[r2SCAN] Ta2Ti3Mn (R-3m): density of states within about 0.2 eV of the Fermi level = 0.831 states/eV per atom
[r2SCAN-L] YAg2Zn2 (I4/mmm), +2.4% biaxial strain parallel to (110): density of states within about 0.2 eV of the Fermi level = 0.539 states/eV per atom
[WC] Pt6Al2B (Fm-3m): density of states within about 0.2 eV of the Fermi level = 0.471 states/eV per atom
[r2SCAN] NiAs-type PtSn, +1.6% biaxial strain parallel to (11-20): density of states within about 0.2 eV of the Fermi level = 0.362 states/eV per atom, mean Fermi velocity = 9.866 10⁵ m/s, energy relative to the unstrained cell = 6.204 meV/atom, mean in-plane stress, positive in tension = 2.956 GPa
[HSE06] ZrV4W (F-43m): density of states within about 0.2 eV of the Fermi level = 1.127 states/eV per atom, elastic constant C11 = 172.1 GPa, elastic constant C12 = 225.2 GPa, elastic constant C44 = 27.21 GPa
[HSE06] NbNi2Al3 (P4/mmm): density of states within about 0.2 eV of the Fermi level = 0.282 states/eV per atom
[OFR2] MoCuAl4 (I4/mmm), lattice parameters set to TiCuAl4 values: density of states within about 0.2 eV of the Fermi level = 0.157 states/eV per atom
[LDA] Mg8In (I4/mmm): density of states within about 0.2 eV of the Fermi level = 0.392 states/eV per atom
[OFR2] Ti3Ni (P4/mmm): density of states within about 0.2 eV of the Fermi level = 1.121 states/eV per atom, mean Fermi velocity = 2.285 10⁵ m/s
[v2-sregTM] ScTiPt2 (P4/mmm), lattice parameters set to ScTiNi2 values: density of states within about 0.2 eV of the Fermi level = 0.991 states/eV per atom, mean Fermi velocity = 4.458 10⁵ m/s
[HSE06] Al (Fm-3m), ε = -3.6% along [111], all other strain components zero: density of states within about 0.2 eV of the Fermi level = 0.330 states/eV per atom, mean Fermi velocity = 16.63 10⁵ m/s, uniaxial stress, positive in tension = -5.885 GPa
[r2SCAN] Lu3Al (Pm-3m), on the lattice of La3Al: density of states within about 0.2 eV of the Fermi level = 1.042 states/eV per atom, mean Fermi velocity = 3.728 10⁵ m/s